Within transition-state theory on HSE06-D3(BJ)//r2SCAN+rVV10, butanethiol adsorbed on a-SiO2 substrate with 4.1 Si-CH3 sites per square nanometre (surface cell area 1.45 nm², p = 10 Pa) (remark: not checked against measurements; one patch of a glass that a learned potential made; the slab may have a lower form) is found to have a log10 of the equilibrium site occupancy (fraction of sites) by the intact molecule at 250 °C, neglecting reactions of -6.6. C at the Σ7 (21-30)[0001] symmetric tilt grain boundary in hcp Ru (interstitial, 3.28 solute atoms per nm²) was studied in LAK + Landauer transport (remark: the same calculation in r2SCAN missed its lab check on pure metals' clean boundaries; may not be converged), where its increase in resistance-area product over the clean boundary equals 0.107 fΩ m², its resistance-area product equals 0.686 fΩ m², its ⟨R⟩, average electron reflection probability equals 50.1 % and its Landauer–Büttiker conductance per unit area equals 0.7310 ×10¹⁵ S/m². the gas-phase reaction MoOF3 + NH3 → MoOF2(NH2) + HF was studied in PBE0-D3(BJ) (remark: not checked against measurements), where its enthalpy of reaction at 298 K equals 21.4 kJ/mol and its entropy change of the reaction at 298 K and 1 bar equals -14 J/(mol K). Within DFT-r2SCAN, an excess hydrogen atom in a-Pd80Si20 (single cell, highest saddle point on the lowest-barrier percolation path, Pd neighbors at 1.70, 1.71 and 1.81 Å) (remark: a learned potential made the glass) is found to have a partial charge on hydrogen from Bader analysis of -0.10 e, a partial atomic volume Ω_H (rough estimate) of 4.8 Å^3 and a Δr_max over all host atoms (found for Pd) of 0.16 Å.